Calculated properties

We ran r2SCAN ΔSCF on r2SCAN+rVV10 geometries on a Cl atom (bonded to Ti, and to Mo of the surface; one of 2 alike) of intact adsorbed TiCl4 on bare Mo(110) surface (coverage 0.89 per nm²) (remark: not checked against measurements; partly dissociated, with a bond stretched by over 18%; at best metastable, as a reacted form is lower) and found that its Cl 2p3/2 binding energy shift relative to Cl bonded to Ti in gas-phase TiCl4 (work function of the adsorbate-free surface added) is -2.47 eV, its Cl 2p3/2 BE shift, initial-state part (adsorbate-free surface WF added, reference: Cl bonded to Ti in gas-phase TiCl4) is -0.09 eV and its final-state term of ΔBE(Cl 2p3/2) vs. Cl bonded to Ti in gas-phase TiCl4, after adding the work function Φ of the adsorbate-free surface is -2.38 eV. When a Cl atom (bonded to Al) of intact adsorbed AlCl3 on OH-terminated α-cristobalite SiO2(101) bearing 4.9 single Si–OH groups per square nanometer (coverage 0.61 per nm²) is calculated with r2SCAN ΔSCF on r2SCAN+rVV10 geometries (remark: not checked against measurements), the Cl 2p3/2 XPS chemical shift referenced to the Cl atom bonded to Al in the free AlCl3 molecule is -1.68 eV, the initial-state contribution to the Cl 2p3/2 core-level shift relative to Cl bonded to Al in gas-phase AlCl3 is -1.12 eV and the final-state component ΔE_final of the Cl 2p3/2 shift from Cl bonded to Al in AlCl3 gas is -0.56 eV. We ran r2SCAN ΔSCF on r2SCAN+rVV10 geometries on a Cl atom (in ClMoO2; bonded to Mo, and to Ti of the surface) of reacted MoO2Cl2 (split into ClMoO2 (on Si and Ti) and Cl (on Ti)) on clean C54-TiSi2(001) slab (coverage 0.64 per nm²) (remark: not checked against measurements; the thin slab distorts; the surface is metastable, as it has a lower form; other products may be lower) and found that its Cl 2p3/2 binding energy shift relative to Cl bonded to Mo in gas-phase MoO2Cl2 (work function of the adsorbate-free surface added) is -3.61 eV, its Cl 2p3/2 BE shift, initial-state part (adsorbate-free surface WF added, reference: Cl bonded to Mo in gas-phase MoO2Cl2) is -1.11 eV and its final-state term of ΔBE(Cl 2p3/2) vs. Cl bonded to Mo in gas-phase MoO2Cl2, after adding the work function Φ of the adsorbate-free surface is -2.50 eV. We ran PBEsol ΔSCF on r2SCAN+rVV10 geometries on a Cl atom (bonded to Zr; one of 2 alike) of intact adsorbed ZrCl4 on clean Si(100)-p(2×2) with buckled dimers (coverage 0.85 per nm²) (remark: not checked against measurements; partly dissociated, with a bond stretched by over 18%; at best metastable, as a reacted form is lower) and found that its Cl 2p3/2 XPS chemical shift referenced to the Cl atom bonded to Zr in the free ZrCl4 molecule is -2.83 eV. When a Cl atom (bonded to Mo, and to Si of the surface; one of 2 alike) of intact adsorbed MoOCl4 on clean NiSi(010) (Pnma setting, b the shortest axis) (coverage 0.89 per nm²) is calculated with r2SCAN ΔSCF on r2SCAN+rVV10 geometries (remark: not checked against measurements; the thin slab distorts; the surface is metastable, as it has a lower form; at best metastable, as a reacted form is lower), the Cl 2p3/2 binding energy shift relative to Cl bonded to Mo in gas-phase MoOCl4 (work function of the adsorbate-free surface added) is -2.07 eV, the Cl 2p3/2 BE shift, initial-state part (adsorbate-free surface WF added, reference: Cl bonded to Mo in gas-phase MoOCl4) is -0.08 eV and the final-state term of ΔBE(Cl 2p3/2) vs. Cl bonded to Mo in gas-phase MoOCl4, after adding the work function Φ of the adsorbate-free surface is -1.99 eV. When a Cl atom (bonded to 3 Co of the surface) of the adsorbed product of the step MoOCl4 → MoOCl3* + Cl* on bare Co(0001) (coverage 1.19 per nm²) is calculated with RPBE ΔSCF on r2SCAN+rVV10 geometries (remark: not checked against measurements; the product may have lower forms), the Cl 2p3/2 binding energy shift relative to Cl bonded to Mo in gas-phase MoOCl4 (work function of the adsorbate-free surface added) is -2.27 eV. We ran PBEsol ΔSCF on r2SCAN+rVV10 geometries on a Cl atom (bonded to 3 Ru of the surface) of reacted WOCl4 (split into Cl3OW (on O and Ru) and Cl (on Ru)) on Ru(0001)-p(2×2)-O (θ = 1/4, hcp sites) (coverage 0.99 per nm²) (remark: not checked against measurements; other products may be lower) and found that its Cl 2p3/2 binding energy shift relative to Cl bonded to W in gas-phase WOCl4 (work function of the adsorbate-free surface added) is -2.13 eV. When a Cl atom (in BCl2; bonded to B; Cl-B 1.75 Å) of reacted BCl3 (split into BCl2 (on O) and Cl (on Al)) on F-terminated amorphous Al2O3 (7.2 F nm⁻²) (coverage 0.90 per nm²) is calculated with PBEsol ΔSCF on r2SCAN+rVV10 geometries (remark: not checked against measurements; one small patch, and a learned potential made the glass; the surface is metastable, as it has a lower form; other products may be lower), the Cl 2p3/2 XPS chemical shift referenced to the Cl atom bonded to B in the free BCl3 molecule is -0.97 eV.